Calculated properties

- Ag3VTe4 [P-43m], under biaxial strain of +2% in the (110) plane: HSE06 computed smallest direct gap 1.433 eV, energy relative to the unstrained cell 2.348 meV/atom, mean in-plane stress, positive in tension 0.548 GPa
- rhombohedral potassium niobate [R3m], under biaxial strain of +0.5% in the (10-10) plane: vdW-DF computed smallest direct gap 3.219 eV
- Rb2Zn2OSe2 [C2/m], +2% uniaxial strain along [100]: r2SCAN+D3(BJ) volume 23.7 Å³/atom
- ordered Sn0.1Ge0.1Si0.8 [Cm]: WC (remark: doubtful: it includes the strain energy of another functional's geometry) energy of formation 0.05 eV/atom
- CsMg4PAs2 [P4/mmm], under biaxial strain of +1% in the (100) plane: MACE-MPA-0 (machine-learned potential) volume 27.4 Å³/atom
- ZnAsSe2S [P-1], with the lattice vectors of ZnPSe2S: r2SCAN+D4 computed band gap 1.39 eV
- Zr4PdPt3Ge4 [P-43m]: PBEsol (remark: without LO-TO splitting) top optical phonon 241 cm-1
- ordered Hf0.5Ti0.5Se2 [Pmn2_1], with the lattice vectors of HfTiS4: r2SCAN density of states within about 0.4 eV of the Fermi level 0.229 states/eV per atom